At the PBEsol on r2SCAN geometries level, borosilicate glass with four B for every 15 Si, containing one interstitial W atom (Fermi level in the centre of the gap) (remark: not checked against measurements; the glass is a bond-switching model; no lower charge was tried) shows a ground-state charge state of 0.00 e.
According to PBEsol + harmonic transition-state theory on rescaled r2SCAN geometries and vibrations, migration of the C interstitial in Au (Fm-3m, cubic) (remark: the same calculation in r2SCAN missed its lab check on diffusivities) has a log₁₀ D (D in m²/s) at 100 °C of -14.0, a log₁₀ D (D in m²/s) at 400 °C of -10.5, a log₁₀ D (D in m²/s) at 800 °C of -8.9, an apparent activation energy of the diffusion coefficient at 400 °C of 0.58 eV and a log10 D<sub>0</sub> (D<sub>0</sub> in m²/s, T = 400 °C) of -6.2.
At the r2SCAN+rVV10 level, Sn at the coincidence interface of Cu(111) with two sheets of 2H-MoS2 (solute occupying an Cu site 3.1 Å from the interface plane, one per 1.04 nm², surface cells matched 19:12, rotated by 6.6°, MoS<sub>2</sub> strained -0.2% and -0.2%) (remark: not checked against measurements; an idealized interface, with no sites tried inside the MoS2) shows a segregation energy ΔE<sub>seg</sub> from a bulk Cu substitutional site (negative if bound) of 0.09 eV.
At the DD-PBE0 on HSE06 geometries level, the Ti-F pair (TiHf–FO) in ordered Hf<sub>0.5</sub>Zr<sub>0.5</sub>O<sub>2</sub> (Pc, monoclinic) (polar orthorhombic phase, Hf and Zr in alternate (001) planes, charge 0, spin 1/2, on the O site with 2 Hf and 1 Zr at a mean 2.11 Å, about C1 symmetry, nucleus: O with 1 Ti at 2.10 Å, 2 Zr at 2.12 to 2.25 Å and 1 Hf at 2.21 Å, 2.1 Å from the atom with the most spin) shows an isotropic ¹⁷O hyperfine constant A<sub>iso</sub> of 2.63 MHz, an electron–nuclear dipolar coupling constant T for ¹⁷O (A∥ = A<sub>iso</sub> + 2T) of -2.21 MHz, an eQV_zz/h at the ¹⁷O nucleus of -0.83 MHz and a ∫(ρ↑ − ρ↓) dV over the atom's Voronoi cell of 0.017 electrons.
According to PBE0-D4//rev-vdW-DF2, solid Zn(hfac)2 (molecular solid, space group C2/c, 4 f.u. per primitive cell, ordered approximation to the disordered crystal) (remark: the same calculation in rev-vdW-DF2 missed its lab check on differences between like compounds; melting and decomposition are ignored; this method overstates metal-organics' vapor pressures, on average over tenfold) has a log10 vapour pressure (Pa) at 25 °C of 1.8.
At the LC-ωPBE-D3(BJ)/SMD//B3LYP-D4 with no outer waters level, the aqueous conversion of [Co(NO3)(OH)(H2O)4]⁺ (octahedral, singlet, ligand bound by 1 O) to [Co(NO3)(OH)(H2O)4]⁺ (octahedral, quintet, ligand bound by 1 O) (ligand, in any protonation state: nitrate) (remark: not checked against measurements; a closed shell was kept, though an open one is lower) shows a ΔG⦵ at 25 °C of 2.7 kJ/mol.
At the r2SCAN+rVV10 level, the band of the antisymmetric Ru-C stretch of CH bonded to two C and Ru (mixed with the skeletal bend at CH bonded to two C and Ru; one mode per cell) at the reacting site after the step Ru(chd)(CO)3 → Ru(chd)(CO)2* + CO (chd = 1,3-cyclohexadiene) on β-Si3N4(0001) with 6.0 NH2 and 6.0 NH per nm² (1.5 nm² cell) (remark: not checked against measurements; the product may have lower forms) shows an I<sub>IR</sub> per cell (E ⊥ surface) of 0.1 km/mol.
According to finite-field PBEsol, those unreacted Si-H bonds that were held in place (3 per cell) around the step Si-H* + HfCl4 → Si-HfCl3* + HCl on Si<sub>0.5</sub>Ge<sub>0.5</sub>(100)-(2×1) with the single dangling bond of every dimer atom passivated by H (simulation cell of 1.2 nm²) (remark: not checked against measurements; one random arrangement of the alloy; the product may have lower forms; each bond is taken as a local mode) has a total stretching-mode intensity I<sub>IR</sub> after the reaction step (surface-normal field) of 21 km/mol.
According to rev-vdW-DF2//r2SCAN+rVV10, the reaction O(g) → O(surface) on initially bare RuAl(110), after adsorbing 4.0 O per nm² (1.00 nm² cell) (remark: r2SCAN+rVV10 missed its lab check; a rebuilt layer, which a real surface needn't reach; r2SCAN+rVV10's magnetism here may be an artefact) has an integral reaction energy at this coverage, averaged from zero coverage of -6.84 eV.
According to RPBE ΔSCF on r2SCAN+rVV10 geometries, a surface Cu atom (bonded to 9 Cu, and to Cl and Mo of the adsorbate; 0.2 Å above the adsorbate-free surface's top heavy atom; one of 2 alike) beside the adsorbed product of the step MoCl4* → MoCl3* + Cl* (earlier: MoCl5 dissociates at its bond to Cl) on bare Cu(111) slab (adsorbate coverage of 1.14 per nm²) (remark: its lab check passed, but had no case like this; the product may have lower forms) has an E<sub>B</sub>(Cu 2p3/2) (E<sub>F</sub> = 0, calibrated to one experimental line) of 932.57 eV and a copper 2p3/2 core-electron binding energy shift (ΔCEBE) from the same level in the substrate of -0.24 eV.
According to LAK with a full core hole on r2SCAN geometries, an O atom (neighbours Ga at 1.81 Å (which has 4 O), Ga at 1.82 Å (4 O), Zn at 2.03 Å (5 O)) in amorphous Ga-Zn mixed oxide with a molar Ga-to-Zn ratio of 1:1 (defect-free, melt-quenched sample 5, broadened by 1 eV, energy scale aligned to the experimental peak of ZnO) (remark: such values missed their lab check; a learned potential made the glass) has an O K-edge XANES onset energy at σ = 0.25 Mb of 532.67 eV, an intensity-weighted mean energy of the O K-edge absorption (528–548 eV) of 538.93 eV and a position of the only O K-edge absorption peak of 536.4 eV.
At the rev-vdW-DF2 level, Co(acac)2 adsorbed on Co/Si-terminated CoSi(100) precovered with 5.1 CH3 per nm² (1.56 nm² cell, acac: acetylacetonate) (remark: this method missed its lab check on clean surfaces; it binds differently on the clean surface) shows an adsorption energy difference from the bare surface (positive if weaker) of 2.19 eV.
According to PBEsol on HSE06 geometries, the Sc-F pair (ScHf–FO) in monoclinic HfO<sub>2</sub> (charge +1, spin 1/2, on the O site with 3 Hf at a mean 2.08 Å, about C1 symmetry, nucleus: O with 1 Sc at 2.16 Å and 2 Hf at 2.17 to 2.23 Å, with the most spin) has an isotropic ¹⁷O hyperfine constant A<sub>iso</sub> of -16.4 MHz, an electron–nuclear dipolar coupling constant T for ¹⁷O (A∥ = A<sub>iso</sub> + 2T) of -67.1 MHz, an eQV_zz/h at the ¹⁷O nucleus of -7.41 MHz and a ∫(ρ↑ − ρ↓) dV over the atom's Voronoi cell of 0.466 electrons.
At the r2SCAN+rVV10 level, polar orthorhombic (Pca21) ZrO2 with Sn on 6.25% of the cation sites ((111) film at -2% biaxial strain, one quasi-random Zr30Sn2O64 cell) shows a volume/cation of 33.07 Å³, an average polar anion displacement relative to the fluorite structure of 0.301 Å and an average in-plane normal stress, (σ<sub>1</sub> + σ<sub>2</sub>)/2, tension positive of -8.3 GPa.
At the HSE06 on r2SCAN geometries level, a Zn atom (bonded to 3 O and 1 H; to 4 O without the defect; 1.59 Å from the defect) at an O vacancy holding two H (charge 0; as two H on metals; the missing O was bonded to 4 Zn; nearest metals Zn at 1.6 Å, Zn at 2.1 Å, Zn at 2.1 Å, Zn at 2.7 Å and Zn at 3.5 Å) in amorphous Ga-Zn oxide (Ga:Zn = 1:5) (remark: such values missed their lab check; a learned potential made the glass; includes a lasting rearrangement of the glass) shows a zinc-67 quadrupolar coupling C_Q of -22.0 MHz.
At the r2SCAN+rVV10//rev-vdW-DF2 level, the reaction (CH<sub>3</sub>)<sub>3</sub>CNH<sub>2</sub>* → CH<sub>3</sub>C(CH<sub>2</sub>)(CH<sub>3</sub>)NH<sub>2</sub>* + H* on Ru(0001) precovered with 1.3 DMBD per nm² (1.59 nm² cell, dmbd: 2,3-dimethylbutadiene) (remark: the same calculation in rev-vdW-DF2 missed its lab check on clean surfaces' barriers) shows an activation energy (E<sub>a</sub>) relative to the adsorbed reactant state of 0.60 eV.
According to rev-vdW-DF2, a single Ge adatom on clean NiSi(010) (Pnma setting with b as the shortest axis) (remark: not checked against measurements; probably depends on the cell's size; the thin slab distorts; the surface is metastable, as it has a lower form) has an adsorption energy relative to the free atom (negative = bound) of -4.566 eV.
According to r2SCAN meta-GGA, Be-Hf co-doped wurtzite GaN with 12.5% Be and 12.5% Hf on the cation sites (zero stress, one Ga<sub>36</sub>Be<sub>6</sub>Hf<sub>6</sub>N<sub>48</sub> SQS supercell, coherent switching path through the planar layered-hexagonal structure) (remark: the same calculation in r2SCAN+rVV10 missed its lab check; real films switch at far lower fields) has an E<sub>c</sub> (intrinsic, max. path slope, forward) of 27.3 MV/cm and a homogeneous-switching coercive field from the path's steepest slope, backward of 27.1 MV/cm.
According to r2SCAN+rVV10//rev-vdW-DF2, RhCl3 adsorbed on Si-terminated MnP-structured RhSi(011) (b < a < c) precovered with 8.2 I nm⁻² (simulation cell of 1.58 nm² in the surface plane) (remark: the same calculation in rev-vdW-DF2 missed its lab check on clean surfaces; the layer rearranges into a higher form than its reference, and a lower one may exist; an adsorbed state may be short-lived; it may split as it lands) has an adsorption energy difference from the bare surface (positive if weaker) of 2.44 eV.
According to r2SCAN ΔSCF on r2SCAN+rVV10 geometries, a surface Al atom (bonded to 3 O, H and Cl; 1.9 Å below the adsorbate-free surface's top heavy atom) beside the adsorbed product of the step O-H* + SiH2(NEt2)2 → O-SiH2(NEt2)* + HNEt2 on chlorinated α-Al<sub>2</sub>O<sub>3</sub>(0001) surface holding 5.1 bridging OH and 5.1 terminal Cl per nm² (adsorbate coverage of 0.73 per nm²) (remark: its lab check passed, but had no case like this; the product may have lower forms) has an aluminum 2p3/2 core-electron binding energy shift (ΔCEBE) from the same level in the substrate of 0.11 eV, an initial-state term of ΔE<sub>B</sub>(Al 2p3/2) relative to the substrate line of 0.09 eV and a final-state contribution to the Al 2p3/2 core-level shift relative to the substrate peak of 0.02 eV.
At the r2SCAN + Boltzmann transport level, CaNiIn4 (Cmcm) (remark: this method missed its lab check) shows a phonon-limited electrical resistivity along a at 673 K of 22.4 uOhm cm, a phonon-limited electrical resistivity along b at 673 K of 48.9 uOhm cm, a c-axis phonon-limited resistivity at 673 K of 35.7 uOhm cm and an average electrical resistivity over crystal directions at 673 K, phonon scattering only of 32.3 uOhm cm.
According to harmonic transition-state theory on rev-vdW-DF2, the reaction CH4* → CH3* + H* on Ni-terminated δ-Ni2Si(100) (axes b < a < c) precovered with 7.6 CH3 per nm² (1.05 nm² cell) (remark: this method missed its lab check on clean surfaces' barriers; the layer rearranges into a higher form than its reference, and a lower one may exist; the search may have missed a lower arrangement of the layer) has a log10(k<sub>f</sub>/s⁻¹) at 200 °C of -8.4, a log10(k<sub>f</sub>/s⁻¹) at 300 °C of -5.2, a log10(k<sub>f</sub>/s⁻¹) at 400 °C of -2.9, a common logarithm of the rate constant of the back reaction in s⁻¹ per site, at 300 °C and unit coverages of 11.6 and a log10 of the reactive sticking coefficient at 300 °C, neglecting site blocking by the layer of -16.9.
According to r2SCAN+rVV10, the reaction Si-C + H2S → Si-SH + H-C of one molecule with one Si-C bond in hydrogenated amorphous silicon carbide (SiC:H) with 42% H (modelled as Si40C44H60) (at one 1.86 Å bond picked as typical, with the attacked Si bonded to 1 H and 3 C, and the leaving C to 4 Si at angles of 95°, 104° and 109° to the bond) (remark: this method missed its lab check on reaction energies; the glass is a bond-switching model) has a ΔG<sub>rxn</sub> (25 °C, each gas at 1 bar) of 2.07 eV, a ΔG<sub>rxn</sub> (400 °C, each gas at 1 bar) of 2.72 eV and a ΔG<sub>rxn</sub> (900 °C, each gas at 1 bar) of 3.53 eV.
At the DD-RSH-CAM + a hydrogenic model with r2SCAN's band mass level, Zn at the Al position (ZnAl) in ordered Ga<sub>0.5</sub>Al<sub>0.5</sub>Sb (P-4m2, tetragonal) (atomically ordered alloy) (remark: spin-orbit coupling matters here, and is left out; this method missed its lab check) shows an acceptor ionization energy (0/−) of 0.02 eV and an acceptor level (0/−) below E<sub>c</sub> of 1.14 eV.
At the BEEF-vdW on rev-vdW-DF2 geometries level, an ordered monolayer of the sulfonic acid C8H18O3S (R-SO3H → RSO3* + H*, R = octyl, H* on a surface anion) on clean rutile TiO<sub>2</sub>(110) slab (Γ = 5.23 molecules nm⁻², 2/cell) (remark: not checked against measurements; sensitive to the slab's thickness; not every molecule is bonded to the surface; protons moved, so the layer isn't quite the equation's product) shows a grafting energy per molecule from the vapour onto the ungrafted surface (favourable when negative) of -1.59 eV.
At the r2SCAN ΔSCF level, an O atom (neighbours Zn at 2.02 Å (which has 4 O), In at 2.15 Å (6 O), Zn at 2.16 Å (4 O), In at 2.26 Å (6 O); 3.03 Å from the defect) at interstitial H (charge -1; as H on metal; nearest metals Zn at 1.6 Å, Zn at 2.2 Å, Zn at 2.7 Å, In at 2.8 Å and Zn at 3.0 Å) in amorphous In-Zn mixed oxide with a molar In-to-Zn ratio of 2:1 (remark: not checked against measurements; a learned potential made the glass; usually not the lowest form at this charge; includes a lasting rearrangement of the glass; without the cell's charged background, about 0.2 eV higher per unit of positive charge) shows an O 1s core-level shift (CLS) from the mean O binding energy in the pristine film of -0.27 eV.
According to r2SCAN+rVV10, the reaction Al-O + H2O → Al-OH + H-O of one molecule with one Al-O bond in amorphous LaAlO3 (at one 1.73 Å bond picked as typical, with the attacked Al bonded to 4 O, and the leaving O to 2 Al and 2 La at angles of 84°, 118° and 131° to the bond, with the molecule beside it, before it reacts) (remark: a learned potential made the glass; other bonds change too) has an interatomic distance from the attacked Al center to the leaving-group O of 1.75 Å, a d(Al–O) between the attacked atom and the O from the molecule of 3.19 Å, a distance of the transferred hydrogen atom from the molecule's oxygen atom of 1.00 Å and an O···H distance (leaving atom to transferred atom) of 1.60 Å.
At the r2SCAN meta-GGA level, an O atom (bonded to 2 In and 1 Ga; 3.29 Å from the defect) at an O vacancy holding one H (charge -1; as H on metal; the missing O was bonded to 3 In; nearest metals In at 1.9 Å, In at 2.0 Å, In at 2.4 Å, In at 3.0 Å and Ga at 3.5 Å) in amorphous In-Ga-Zn oxide (In:Ga:Zn = 3:2:1) (remark: such values missed their lab check; a learned potential made the glass; metals trap two of the electrons, and in HSE06 such forms are almost never as stable as charge +1) shows a ¹⁷O C_Q of -4.43 MHz and a quadrupolar asymmetry of 0.84.
According to ωB97M-V/SMD//B3LYP-D4, aqueous Si–N cleavage of the SiF<sub>3</sub>-NHSi(NH<sub>2</sub>)<sub>3</sub> cluster model of SiN_x with water as the reactant and H<sub>3</sub>PO<sub>4</sub> as the promoter (plus 3 explicit H2O, etchant conc. 1 M, proceeding associatively) (remark: this method missed its lab check; ωB97M-V's Si-N barriers are far below those from measured etch rates) has a gas-phase electronic contribution to ΔG‡ at 25 °C of 7.0 kJ/mol, an implicit solvation contribution to the free energy barrier at 25 °C of 20.3 kJ/mol, a ΔZPE‡ at 25 °C of -9.8 kJ/mol, a thermal enthalpy correction to ΔG‡ (excluding ZPE) at 25 °C of -2.8 kJ/mol and an entropic contribution (−TΔS‡) to the Gibbs free energy of activation at 25 °C of 6.2 kJ/mol.
At the ωB97M-V//ωB97X-D3(BJ) level, the gas-phase dissociation TeH(OtBu)⁺ → TeH + OtBu⁺ (rearranged) (remark: not checked against measurements; the ion is at best metastable) shows an E<sub>diss</sub> at 0 K of -0.12 eV.
According to ωB97X-D3(BJ), the gas-phase formation of NiBrCl and HCl from NiCl<sub>2</sub> and HBr by protonolysis has a reaction entropy change ΔS at 298 K and a pressure of 1 bar of 4.2 J/(mol K) and a ΣZPE(products) − ΣZPE(reactants) of 1.0 kJ/mol.
At the r2SCAN meta-GGA level, K diffusing by the vacancy mechanism in TiN (Fm-3m, cubic) (on the Ti sublattice, in a pair with one Ti vacancy) shows a Q<sub>Bader</sub>(K), lowest-energy state of 0.59 e, a magnetic moment of the potassium atom in the minimum-energy configuration of 0 Bohr magnetons, a defect relaxation volume in the ground state of 6.8 Å³ and a shortest K-N distance in the lowest-energy state of 2.31 Å.